{"formula": "K2PbSeSO8", "sg": "R3m", "xc": "WC", "remark": "doubtful: it includes the strain energy of another functional's geometry", "energy of mixing from K2PbS2O8 and K2PbSe2O8 in the R-3m structure [meV/atom]": 3.773}